Computed values

compound	space group	system	method	remark	result
InGaZnO4	P2/m	Li on Zn's site next to Li on Zn's site, Ga and Zn ordered in rows, charge -1, spin 1/2, about Cs symmetry, nucleus: Ga with 4 O at 1.84 to 1.86 Å, 2.64 Å from the atom with the most spin	HSE06	the isotropic part lacks core polarization	isotropic ⁶⁹Ga hyperfine coupling a -37.3 MHz; axial ⁶⁹Ga hyperfine coupling b (A∥ = a + 2b) -0.28 MHz
SiH(CH3)3(a) → SiH(CH3)2(a) + CH3(a) on silicon-precovered iridium (111) at 7.8 Si nm⁻²	-	in-plane cell area 1.03 nm²	optB88-vdW//rev-vdW-DF2	the same calculation in rev-vdW-DF2 missed its lab check on clean surfaces' barriers	activation barrier from the adsorbed reactant 1.32 eV; energy of the transition state relative to the gas-phase reactant 0.82 eV; energy of the transition state less that on the clean surface, both relative to the gas 0.30 eV